Calculated properties

Formula & Symmetry & Case & Theory & Remark & Result \\
\hline
NaBaPdH$_{3}$ & P6$_{3}$/mmc, No. 194 & vacant H site (Va$_\text{H}$) & r2SCAN with HSE06 band edges & - & unpaired-electron count n$_{unp}$ at a net charge of +1 0.00; unpaired-electron count n$_{unp}$ at a net charge of 0 1; unpaired-electron count n$_{unp}$ at a net charge of -1 0.00 \\
BaMg2P2 & P-3m1 & Mg vacancy & r2SCAN+rVV10 with HSE06 band edges & - & unpaired-electron count n$_{unp}$ at a net charge of -1 1; unpaired-electron count n$_{unp}$ at a net charge of -2 0.00 \\
SrCa$_{8}$As$_{6}$ & R$\bar{3}$, No. 148 & O incorporated on the As sublattice (O$_\text{As}$) & r2SCAN+rVV10 with HSE06 band edges & - & unpaired-electron count n$_{unp}$ at a net charge of +1 0.00; unpaired-electron count n$_{unp}$ at a net charge of 0 1; unpaired-electron count n$_{unp}$ at a net charge of -1 0.00 \\
3R-MoSe$_{2}$ & - & antisite Mo on the Se sublattice (Mo$_\text{Se}$), site 3a at 0 0 0.42 & r2SCAN+rVV10 with HSE06 band edges & - & unpaired-electron count n$_{unp}$ at a net charge of +1 1; unpaired-electron count n$_{unp}$ at a net charge of 0 2; unpaired-electron count n$_{unp}$ at a net charge of -1 3 \\
Rb$_{2}$ZnH$_{4}$ & Pnma, No. 62 & Cu incorporated on the Zn sublattice (Cu$_\text{Zn}$) & r2SCAN with HSE06 band edges & - & unpaired-electron count n$_{unp}$ at a net charge of +1 0.00; unpaired-electron count n$_{unp}$ at a net charge of 0 1; unpaired-electron count n$_{unp}$ at a net charge of -1 0.00 \\
CuAlBr$_{4}$ & P$\bar{4}$2c, No. 112 & Al self-interstitial (Al$_\text{i}$) & r2SCAN+rVV10 with HSE06 band edges & further charges may be stable & unpaired-electron count n$_{unp}$ at a net charge of +3 0.00; unpaired-electron count n$_{unp}$ at a net charge of +1 0.00; unpaired-electron count n$_{unp}$ at a net charge of 0 1; unpaired-electron count n$_{unp}$ at a net charge of -1 0.00 \\
PdSe$_{2}$ & P2$_{1}$/c, No. 14 & vacant Se site (Va$_\text{Se}$) & r2SCAN+rVV10 with HSE06 band edges & - & unpaired-electron count n$_{unp}$ at a net charge of 0 0.00; unpaired-electron count n$_{unp}$ at a net charge of -1 1; unpaired-electron count n$_{unp}$ at a net charge of -2 0.00 \\
orthorhombic YF3 & Pnma & O on F's site, site 4c at 0.48 0.25 0.91 & r2SCAN with HSE06 band edges & - & unpaired-electron count n$_{unp}$ at a net charge of +1 2; unpaired-electron count n$_{unp}$ at a net charge of 0 1; unpaired-electron count n$_{unp}$ at a net charge of -1 0.00 \\
Rb$_{4}$ThMo$_{4}$O$_{16}$ & C2/c, No. 15 & O self-interstitial (O$_\text{i}$) & r2SCAN with HSE06 band edges & further charges may be stable & unpaired-electron count n$_{unp}$ at a net charge of +2 0.00; unpaired-electron count n$_{unp}$ at a net charge of +1 1; unpaired-electron count n$_{unp}$ at a net charge of 0 0.00; unpaired-electron count n$_{unp}$ at a net charge of -2 0.00 \\
KY$_{3}$F$_{10}$ & Fm$\bar{3}$m, No. 225 & Zr incorporated on the Y sublattice (Zr$_\text{Y}$) & r2SCAN with HSE06 band edges & further charges may be stable & unpaired-electron count n$_{unp}$ at a net charge of +1 0.00; unpaired-electron count n$_{unp}$ at a net charge of 0 1; unpaired-electron count n$_{unp}$ at a net charge of -1 0.00; unpaired-electron count n$_{unp}$ at a net charge of -3 0.00 \\
Zn$_{3}$BeS$_{4}$ & I$\bar{4}$2m, No. 121 & antisite S on the Zn sublattice (S$_\text{Zn}$), site 4d at 0 0.5 0.25 & r2SCAN with HSE06 band edges & - & unpaired-electron count n$_{unp}$ at a net charge of +2 0.00; unpaired-electron count n$_{unp}$ at a net charge of +1 1; unpaired-electron count n$_{unp}$ at a net charge of 0 0.00; unpaired-electron count n$_{unp}$ at a net charge of -1 1; unpaired-electron count n$_{unp}$ at a net charge of -2 0.00 \\
GaAlO3 & Pna21 & Mg on Ga's site, site 4a at 0.18 0.84 0.19 & r2SCAN with HSE06 band edges & further charges may be stable & unpaired-electron count n$_{unp}$ at a net charge of 0 1; unpaired-electron count n$_{unp}$ at a net charge of -1 0.00 \\
PdSe & P42/mbc & Pd vacancy, site 8h at 0.23 0.36 0 & r2SCAN with HSE06 band edges & - & unpaired-electron count n$_{unp}$ at a net charge of -1 1 \\
Sr$_{3}$W$_{2}$O$_{9}$ & C2/c, No. 15 & Sr self-interstitial (Sr$_\text{i}$) & r2SCAN with HSE06 band edges & further charges may be stable & unpaired-electron count n$_{unp}$ at a net charge of +2 0.00; unpaired-electron count n$_{unp}$ at a net charge of +1 1; unpaired-electron count n$_{unp}$ at a net charge of 0 0.00 \\
trirutile Bi$_{2}$MgO$_{6}$ & - & antisite Bi on the Mg sublattice (Bi$_\text{Mg}$) & r2SCAN with HSE06 band edges & further charges may be stable & unpaired-electron count n$_{unp}$ at a net charge of +2 1 \\
MoO$_{3}$ & Pna2$_{1}$, No. 33 & vacant O site (Va$_\text{O}$), site 4a at 0.2 0.29 0.46 & r2SCAN with HSE06 band edges & further charges may be stable & unpaired-electron count n$_{unp}$ at a net charge of +2 0.00; unpaired-electron count n$_{unp}$ at a net charge of +1 1 \\
Rb$_{2}$SrThS$_{4}$ & P2/m, No. 10 & antisite Sr on the Rb sublattice (Sr$_\text{Rb}$), site 1e at 0.5 0.5 0 & r2SCAN+rVV10 with HSE06 band edges & further charges may be stable & unpaired-electron count n$_{unp}$ at a net charge of +1 0.00; unpaired-electron count n$_{unp}$ at a net charge of 0 1 \\
La$_{2}$O$_{2}$Se & P$\bar{3}$m1, No. 164 & Mg incorporated on the La sublattice (Mg$_\text{La}$) & r2SCAN with HSE06 band edges & further charges may be stable & unpaired-electron count n$_{unp}$ at a net charge of 0 1; unpaired-electron count n$_{unp}$ at a net charge of -1 0.00 \\
Ba$_{2}$WO$_{3}$F$_{4}$ & Cc, No. 9 & antisite O on the F sublattice (O$_\text{F}$), site 4a at 0.19 0.08 0.89 & r2SCAN with HSE06 band edges & - & unpaired-electron count n$_{unp}$ at a net charge of +2 1; unpaired-electron count n$_{unp}$ at a net charge of +1 0.00; unpaired-electron count n$_{unp}$ at a net charge of 0 1; unpaired-electron count n$_{unp}$ at a net charge of -1 0.00 \\
orthorhombic perovskite YGaO$_{3}$ & - & vacant O site (Va$_\text{O}$), site 8d at 0.2 0.55 0.7 & r2SCAN with HSE06 band edges & further charges may be stable & unpaired-electron count n$_{unp}$ at a net charge of +2 0.00; unpaired-electron count n$_{unp}$ at a net charge of +1 1; unpaired-electron count n$_{unp}$ at a net charge of 0 0.00; unpaired-electron count n$_{unp}$ at a net charge of -2 0.00 \\
SrCa$_{5}$O$_{6}$ & C2/m, No. 12 & vacant Ca site (Va$_\text{Ca}$), site 4g at 0 0.33 0 & r2SCAN with HSE06 band edges & - & unpaired-electron count n$_{unp}$ at a net charge of -1 1; unpaired-electron count n$_{unp}$ at a net charge of -2 0.00 \\
Zn$_{3}$BeTe$_{4}$ & P$\bar{4}$3m, No. 215 & antisite Zn on the Te sublattice (Zn$_\text{Te}$) & r2SCAN+rVV10 with HSE06 band edges & - & unpaired-electron count n$_{unp}$ at a net charge of +2 0.00; unpaired-electron count n$_{unp}$ at a net charge of +1 1; unpaired-electron count n$_{unp}$ at a net charge of 0 0.00; unpaired-electron count n$_{unp}$ at a net charge of -1 1; unpaired-electron count n$_{unp}$ at a net charge of -2 0.00 \\
RhSbSe & P213 & N on Se's site & r2SCAN with HSE06 band edges & - & unpaired-electron count n$_{unp}$ at a net charge of +1 0.00; unpaired-electron count n$_{unp}$ at a net charge of 0 1; unpaired-electron count n$_{unp}$ at a net charge of -1 0.00 \\
Y2MgSe4 & Fd-3m & Se vacancy & r2SCAN+rVV10 with HSE06 band edges & further charges may be stable & unpaired-electron count n$_{unp}$ at a net charge of +2 0.00; unpaired-electron count n$_{unp}$ at a net charge of +1 1; unpaired-electron count n$_{unp}$ at a net charge of 0 0.00 \\